Simulation summary

When an unsupported 8-cation-layer (110) slab cleaved from ferroelectric o-HfO2 (Pca21) (c-axis polarization, NH-for-O substitution on both sides of the slab (3 per side, cell area 36 Å²)) is calculated with r²SCAN+rVV10 (remark: not checked against measurements), the Δd_1,2/d_bulk (cation layers counted from the surface, average of both surfaces) is -6.0 %, the Δd_2,3/d_bulk (cation layers counted from the surface, average of both surfaces) is -0.7 %, the Δd_3,4/d_bulk (cation layers counted from the surface, average of both surfaces) is 1.8 % and the Δd_4,5/d_bulk (cation layers counted from the surface, average of both surfaces) is -0.7 %. We ran LAK on r²SCAN geometries on Zn2SnO4 (P4122) with Sb at 3.1×10²¹ cm⁻³ on 25% of Sn sites (neutral dopants in a periodic supercell, undoped r2SCAN lattice parameters, without SOC) (remark: not checked against measurements) and found that its E_F relative to the CB edge (undoped host, rigid bands, equal number of added electrons) is 1.902 eV and its N(E_F) of the undoped host with rigid bands filled to the same electron concentration is 3.5e+21 per eV per cm³. When an NbOI2-type monolayer of TiOF2 (relaxed from a polar start) is calculated with DFT-PBEsol (remark: not checked against measurements; the polar form is unstable; another form is lower than the polar one), the E_VBM − E_vac (top side) is -8.051 eV and the CB edge position vs. top vacuum level is -5.111 eV. When Si-O bond breaking by F⁻ in the water-solvated Si(CH3)(OH)2-OSiH3 cluster model of a low-dielectric-constant organosilicate (no additional explicit waters, 1 M etchant, associative pathway) is calculated with DLPNO-CCSD(T)/CBS//B3LYP-D4 plus ωB97M-V/SMD solvation (remark: this method missed its lab check; with so few waters the barrier may be far off), the Δ‡G at 25 °C (greatest increase from the reactants or any preceding local minimum) is 31.3 kJ/mol and the log10 of the per-bond transition state theory rate in s⁻¹ at 25 °C in 1 M etchant is 7.3.